DFT results

Ge₂As₂Te₅ (P3̄m1) / optB86b-vdW / volume 27.4 Å³/atom
HfTi₂AlN(1 3 0) (Cmcm) / r2SCAN (remark: on (130), O nearest to Hf, H to Al) / r2SCAN activation energy for dissociation of adsorbed H₂O 0.11 eV / r²SCAN transition state energy for dissociative chemisorption of H₂O -0.82 eV
Ca2GeO4 (Imma) / DD-RSH-CAM / calculated fundamental gap at the DD-RSH-CAM level 6.78 eV
NaY(PO₄)F (C2/m) / a fit to the RPA's screening (on r2SCAN's bands) / screening parameter 1.43 Å⁻¹
MgCdZn₂O₄(1 1 0) (I4̄2m) / r2SCAN / γ_surf 1.16 J/m²
Mg₂P₂Se₆ (R3̄) / HSE06 / calculated E_g (direct) 3.01 eV
Nb₄CuSi (P4/mcc) / PBEsol / crystallographic density D_x 8.10 g cm⁻³ / energy relative to competing phases 59 meV/atom / electronic DOS g(E_F) 0.90 per eV per atom
MgHg₂Te₂S (Cmc2₁) / r2SCAN+rVV10 / volume 30.5 Å³/atom
CdAlSbSe(0 1 0) (Pca2₁) / r2SCAN+rVV10 / valence band maximum below the vacuum level 5.14 eV
Ba₄AsBr₅ (Immm) / r2SCAN+rVV10 / bulk modulus 25 GPa
Cu₈As(0 1 0) (Cmcm) / RPBE (remark: on the Cu side of (010), next to Cu) / ΔE‡(O₂* dissociation, RPBE) 0.13 eV / E_ads(dissociated O₂, adjacent fragments, RPBE) -2.72 eV
ZnInAsTe (R3m) / a search for surface states (r2SCAN+rVV10) / calculated intrusion of empty surface bands into the bulk gap 0.00 eV / calculated extension of filled surface states into the gap from the valence band edge 0.06 eV / calculated total in-gap energy width of surface states 0.06 eV